First-principles data

BaGaPtSn2 (space group Imm2, orthorhombic)
functional: r²SCAN
volume: 25.5 Å³ per atom

ordered TaSi0.5Ge0.5 (space group P2/m, monoclinic)
functional: PBEsol
volume: 15.9 Å³ per atom

Ca2Si3GeO10 (space group P-1)
functional: r2SCAN+rVV10
formation energy: -3.00 eV per atom

Mg4SnTe5 (space group I4/mmm)
functional: r²SCAN
volume: 27.7 Å³ per atom